Simulation summary

crystal & space group & system & method & remark & net spin on all the In atoms [electrons] & net spin on all the O atoms [electrons] & net spin on all the P atoms [electrons] \\
\hline
zinc-blende InP & F-43m & O on P's site next to O on P's site, charge +1, spin 1/2, about Cs symmetry & r²SCAN on HSE06 geometries & this charge is never the stable one & 0.45 & 0.14 & 0.41 \\